Formula & System & Theory & Remark & Result \\
\hline
amorphous GaZnO_x (Ga/Zn = 1/5) & Zn atom (neighbours O at 1.81, 1.86 and 2.03 Å; nearest metal Zn at 2.76 Å; 4.17 Å from the defect) at an O vacancy (charge +1; the missing O was bonded to 4 Zn; nearest metals Zn at 1.8 Å, Zn at 1.9 Å, Zn at 2.0 Å, Zn at 2.4 Å and Zn at 3.1 Å) & r²SCAN & not checked against measurements; a learned potential made the glass; the isotropic part lacks core polarization; this form is never the stable one in HSE06 & isotropic part of the ⁶⁷Zn hyperfine interaction 23.6 MHz; principal ⁶⁷Zn hyperfine coupling constant of smallest magnitude 23.1 MHz; ⁶⁷Zn hyperfine tensor eigenvalue of second-largest magnitude 23.4 MHz; largest-magnitude ⁶⁷Zn A-tensor principal component 24.3 MHz \\
amorphous indium gallium zinc oxide with an atomic ratio of In:Ga:Zn = 1:1:2 & Zn atom (neighbours O at 1.92, 1.97, 2.05 and 2.05 Å; H at 1.70 Å; nearest metal In at 2.91 Å; 1.7 Å from the defect) at interstitial H (charge 0; as H on metal; nearest metals Zn at 1.7 Å, Ga at 2.0 Å, Zn at 2.3 Å, Ga at 2.5 Å and Ga at 3.4 Å) & HSE06 on r²SCAN geometries & a learned potential made the glass; the structure isn't a minimum in HSE06; the isotropic part lacks core polarization; this form is never the stable one in HSE06 & isotropic part of the ⁶⁷Zn hyperfine interaction -47.2 MHz; principal ⁶⁷Zn hyperfine coupling constant of smallest magnitude -32.0 MHz; ⁶⁷Zn hyperfine tensor eigenvalue of second-largest magnitude -46.5 MHz; largest-magnitude ⁶⁷Zn A-tensor principal component -63.0 MHz \\
amorphous indium gallium zinc oxide with an atomic ratio of In:Ga:Zn = 5:1:6 & Zn atom (neighbours O at 1.88, 1.93 and 1.95 Å; nearest metal In at 2.73 Å; 1.98 Å from the defect) at an O vacancy (charge +1; the missing O was bonded to 1 In and 3 Zn; nearest metals In at 1.6 Å, Zn at 2.0 Å, Zn at 2.2 Å, Zn at 2.6 Å and Zn at 3.0 Å) & HSE06 on r²SCAN geometries & not checked against measurements; a learned potential made the glass; the isotropic part lacks core polarization; this form is never the stable one in HSE06 & isotropic part of the ⁶⁷Zn hyperfine interaction 58.6 MHz; principal ⁶⁷Zn hyperfine coupling constant of smallest magnitude 48.5 MHz; ⁶⁷Zn hyperfine tensor eigenvalue of second-largest magnitude 54.6 MHz; largest-magnitude ⁶⁷Zn A-tensor principal component 72.7 MHz \\
InGaZnO$_{4}$ in the amorphous phase & Zn atom (neighbours O at 1.91, 1.97, 2.04 and 2.12 Å; nearest metal Ga at 3.00 Å; 7.98 Å from the defect) at an O vacancy holding one H (charge 0; as H on metal; the missing O was bonded to 3 In and 1 Zn; nearest metals In at 2.1 Å, Zn at 2.3 Å, In at 2.5 Å, In at 2.8 Å and Ga at 3.0 Å) & LAK on r²SCAN geometries & not checked against measurements; a learned potential made the glass; the isotropic part lacks core polarization; this form is never the stable one in HSE06 & isotropic part of the ⁶⁷Zn hyperfine interaction 22.5 MHz; principal ⁶⁷Zn hyperfine coupling constant of smallest magnitude 21.3 MHz; ⁶⁷Zn hyperfine tensor eigenvalue of second-largest magnitude 21.6 MHz; largest-magnitude ⁶⁷Zn A-tensor principal component 24.8 MHz \\
amorphous GaZnO_x (Ga/Zn = 1/1) & metal with the most spin at an O vacancy (charge +1) & r²SCAN & not checked against measurements; a learned potential made the glass; the isotropic part lacks core polarization; such forms are almost never the stable ones; some sites may ionize in a larger cell & isotropic ⁶⁷Zn hyperfine coupling (mean over 9 sites where that is Zn) 357 MHz; isotropic ⁶⁷Zn hyperfine coupling (lowest of 9 sites where that is Zn) 138 MHz; isotropic ⁶⁷Zn hyperfine coupling (highest of 9 sites where that is Zn) 622 MHz; scatter (1σ) of the isotropic ⁶⁷Zn hyperfine coupling (over 9 sites where that is Zn) 133 MHz \\
amorphous GaZnO_x (Ga/Zn = 1/2) & Zn atom (neighbours O at 1.87, 1.87, 1.99 and 2.38 Å; nearest metal Zn at 2.75 Å; 4.68 Å from the defect) at an O vacancy (charge +1; the missing O was bonded to 1 Ga and 2 Zn; nearest metals Ga at 1.9 Å, Zn at 2.2 Å, Zn at 2.3 Å, Zn at 3.3 Å and Zn at 3.4 Å) & HSE06 on r²SCAN geometries & not checked against measurements; a learned potential made the glass; the isotropic part lacks core polarization; this form is never the stable one in HSE06 & isotropic part of the ⁶⁷Zn hyperfine interaction 27.9 MHz; principal ⁶⁷Zn hyperfine coupling constant of smallest magnitude 27.0 MHz; ⁶⁷Zn hyperfine tensor eigenvalue of second-largest magnitude 27.3 MHz; largest-magnitude ⁶⁷Zn A-tensor principal component 29.3 MHz \\
amorphous InZnO_x (In/Zn = 1/2) & Zn atom (neighbours O at 1.95, 1.97, 2.02 and 2.03 Å; H at 1.68 Å; nearest metal Zn at 2.84 Å; 1.68 Å from the defect) at interstitial H (charge 0; as H on metal; nearest metals Zn at 1.7 Å, In at 2.4 Å, Zn at 2.8 Å, In at 2.9 Å and Zn at 3.1 Å) & HSE06 on r²SCAN geometries & a learned potential made the glass; the structure isn't a minimum in HSE06; the isotropic part lacks core polarization; this form is never the stable one in HSE06 & isotropic part of the ⁶⁷Zn hyperfine interaction -68.1 MHz; principal ⁶⁷Zn hyperfine coupling constant of smallest magnitude -44.5 MHz; ⁶⁷Zn hyperfine tensor eigenvalue of second-largest magnitude -71.6 MHz; largest-magnitude ⁶⁷Zn A-tensor principal component -88.3 MHz \\
amorphous In-Zn oxide (In:Zn = 1:3) & Zn atom (neighbours O at 1.97, 2.02, 2.03 and 2.03 Å; nearest metal Zn at 2.69 Å; 5.11 Å from the defect) at an O vacancy (charge +1; the missing O was bonded to 1 In and 3 Zn; nearest metals Zn at 1.9 Å, Zn at 2.0 Å, Zn at 2.1 Å, In at 2.2 Å and Zn at 3.1 Å) & r²SCAN & not checked against measurements; a learned potential made the glass; it may ionize in a larger cell; the isotropic part lacks core polarization; this form is never the stable one in HSE06 & isotropic part of the ⁶⁷Zn hyperfine interaction 10.6 MHz; principal ⁶⁷Zn hyperfine coupling constant of smallest magnitude 10.1 MHz; ⁶⁷Zn hyperfine tensor eigenvalue of second-largest magnitude 10.3 MHz; largest-magnitude ⁶⁷Zn A-tensor principal component 11.5 MHz \\